Sc2TeO6 (P321) by r2SCANh => optical permittivity ε$_{opt}$ 3.82, lowest optical phonon frequency at Γ 119 1/cm, max. Gamma-point phonon frequency (incl. LO/TO splitting) 815 1/cm
Ga$_{4}$CaO$_{7}$ (No. 15) by r2SCAN0 => optical permittivity ε$_{opt}$ 2.88, lowest optical phonon frequency at Γ 88 1/cm, max. Gamma-point phonon frequency (incl. LO/TO splitting) 870 1/cm
BeCd$_{3}$Te$_{4}$ (No. 215) by HSEsol => optical permittivity ε$_{opt}$ 7.21, lowest optical phonon frequency at Γ 40 1/cm, max. Gamma-point phonon frequency (incl. LO/TO splitting) 422 1/cm
mullite-type Al$_{4}$Bi$_{2}$O$_{9}$ by r2SCAN0 => optical permittivity ε$_{opt}$ 3.64, lowest optical phonon frequency at Γ 69 1/cm, max. Gamma-point phonon frequency (incl. LO/TO splitting) 973 1/cm
Ca2ScNbO6 (P21/c) by r2SCANh => optical permittivity ε$_{opt}$ 4.29, lowest optical phonon frequency at Γ 111 1/cm, max. Gamma-point phonon frequency (incl. LO/TO splitting) 808 1/cm
ZnAg$_{2}$SiO$_{4}$ (No. 7) by DFT-r2SCAN => optical permittivity ε$_{opt}$ 4.06
orthorhombic W$_{3}$Sc$_{2}$O$_{12}$ by DFT-HSE06 => optical permittivity ε$_{opt}$ 2.81, lowest optical phonon frequency at Γ 42 1/cm, max. Gamma-point phonon frequency (incl. LO/TO splitting) 1054 1/cm
GaMgF$_{5}$ (No. 15) by r2SCAN0 => optical permittivity ε$_{opt}$ 1.96, lowest optical phonon frequency at Γ -51 1/cm, max. Gamma-point phonon frequency (incl. LO/TO splitting) 756 1/cm
Nb$_{2}$Sb$_{24}$O$_{41}$ (No. 16) by DFT-r2SCAN => optical permittivity ε$_{opt}$ 5.53, lowest optical phonon frequency at Γ -142 1/cm, max. Gamma-point phonon frequency (incl. LO/TO splitting) 806 1/cm
ZnSb2O6 (P42/mnm) by DFT-r2SCAN => optical permittivity ε$_{opt}$ 4.23, lowest optical phonon frequency at Γ 107 1/cm, max. Gamma-point phonon frequency (incl. LO/TO splitting) 789 1/cm
Zn$_{4}$MgTe$_{5}$ (No. 82) by HSEsol => optical permittivity ε$_{opt}$ 6.90, lowest optical phonon frequency at Γ 62 1/cm, max. Gamma-point phonon frequency (incl. LO/TO splitting) 270 1/cm
AsClF2 (No. 40) by HSEsol => optical permittivity ε$_{opt}$ 2.13, lowest optical phonon frequency at Γ 27 1/cm, max. Gamma-point phonon frequency (incl. LO/TO splitting) 696 1/cm
GdK$_{3}$I$_{6}$ (No. 5) by HSE06, on the structure from r2SCAN+rVV10 => optical permittivity ε$_{opt}$ 2.97
HgMgSe$_{2}$ (No. 122) by r2SCANh => optical permittivity ε$_{opt}$ 6.13, lowest optical phonon frequency at Γ 30 1/cm, max. Gamma-point phonon frequency (incl. LO/TO splitting) 310 1/cm
ZnSiO3 (Pbca) by r2SCANh => optical permittivity ε$_{opt}$ 2.96, lowest optical phonon frequency at Γ 44 1/cm, max. Gamma-point phonon frequency (incl. LO/TO splitting) 1152 1/cm
SiTe (No. 36) by DFT-r2SCAN => optical permittivity ε$_{opt}$ 10.67
Na$_{2}$PtO$_{6}$H$_{6}$ (No. 147) by DFT-r2SCAN => optical permittivity ε$_{opt}$ 3.02
HfY$_{2}$O$_{5}$ (No. 62) by DFT-r2SCAN => optical permittivity ε$_{opt}$ 4.56, lowest optical phonon frequency at Γ 78 1/cm, max. Gamma-point phonon frequency (incl. LO/TO splitting) 679 1/cm
WMg$_{3}$O$_{6}$ (No. 148) by r2SCAN+U => optical permittivity ε$_{opt}$ 3.75, lowest optical phonon frequency at Γ 101 1/cm, max. Gamma-point phonon frequency (incl. LO/TO splitting) 862 1/cm, lowest polar transverse optical phonon frequency ω$_{TO}$ 101 1/cm, static birefringence 0.826
MnZn$_{3}$S$_{4}$ (No. 121) by HSE06, on the structure from r2SCAN+rVV10 => optical permittivity ε$_{opt}$ 5.12
Al$_{4}$CdO$_{7}$ (No. 15) by DFT-r2SCAN => optical permittivity ε$_{opt}$ 2.86, lowest optical phonon frequency at Γ 94 1/cm, max. Gamma-point phonon frequency (incl. LO/TO splitting) 988 1/cm, average frequency ω$_{avg}$ of the polar lattice vibrations 145 1/cm
orthorhombic W$_{3}$Y$_{2}$O$_{12}$ by DFT-HSE06 => optical permittivity ε$_{opt}$ 2.54, lowest optical phonon frequency at Γ 37 1/cm, max. Gamma-point phonon frequency (incl. LO/TO splitting) 1039 1/cm
paraelectric LiNbO3 (R-3c) by B3LYP => optical permittivity ε$_{opt}$ 5.26, lowest optical phonon frequency at Γ -222 1/cm, max. Gamma-point phonon frequency (incl. LO/TO splitting) 881 1/cm; vs lab value: LiNbO3 (R3c): electronic permittivity 4.5 (single crystal, at 1060 nm, square of refractive index at 1.06 um)
Sn$_{3}$Ba$_{2}$O$_{8}$ (No. 11) by r2SCAN0 => optical permittivity ε$_{opt}$ 3.06, lowest optical phonon frequency at Γ 41 1/cm, max. Gamma-point phonon frequency (incl. LO/TO splitting) 856 1/cm
corundum-type Ta$_{2}$Mg$_{4}$O$_{9}$ by DFT-r2SCAN => optical permittivity ε$_{opt}$ 3.59, lowest optical phonon frequency at Γ 77 1/cm, max. Gamma-point phonon frequency (incl. LO/TO splitting) 818 1/cm
Ga3O3(PO4) (R3m) by r2SCANh => optical permittivity ε$_{opt}$ 3.10, lowest optical phonon frequency at Γ 70 1/cm, max. Gamma-point phonon frequency (incl. LO/TO splitting) 1228 1/cm
HgMg$_{2}$S$_{3}$ (No. 43) by DFT-r2SCAN => optical permittivity ε$_{opt}$ 4.86
GaDy$_{3}$O$_{6}$ (No. 36) by DFT-HSE06 => optical permittivity ε$_{opt}$ 3.69, lowest optical phonon frequency at Γ 75 1/cm, max. Gamma-point phonon frequency (incl. LO/TO splitting) 692 1/cm
MgAl2O4 spinel (Fd-3m) by PBE0 => optical permittivity ε$_{opt}$ 2.86, lowest optical phonon frequency at Γ 267 1/cm, max. Gamma-point phonon frequency (incl. LO/TO splitting) 860 1/cm; vs lab value: electronic permittivity 2.95 (square of refractive index, labelled sodium D line)
GaK$_{3}$S$_{3}$ (No. 14) by DFT-r2SCAN => optical permittivity ε$_{opt}$ 3.29, lowest optical phonon frequency at Γ 50 1/cm, max. Gamma-point phonon frequency (incl. LO/TO splitting) 381 1/cm, average frequency ω$_{avg}$ of the polar lattice vibrations 97 1/cm
zincblende MgS by DFT-r2SCAN => optical permittivity ε$_{opt}$ 3.76, lowest optical phonon frequency at Γ 336 1/cm, max. Gamma-point phonon frequency (incl. LO/TO splitting) 433 1/cm; vs lab value: MgS (rock salt, Fm-3m): electronic permittivity 5.1
Ba$_{3}$SiO$_{5}$ (No. 140) by DFT-HSE06 => optical permittivity ε$_{opt}$ 3.42, lowest optical phonon frequency at Γ 37 1/cm, max. Gamma-point phonon frequency (incl. LO/TO splitting) 962 1/cm